First-principles data

alpha-alumina (space group R-3c) was studied in HSE06@PBE, where its theoretical widest DOS gap near the Fermi level E_F equals 7.678 eV and its theoretical ε(lowest unoccupied) − ε(highest occupied) equals 7.678 eV. Experimentally, it has a band gap of 8.7 eV (α, single crystal).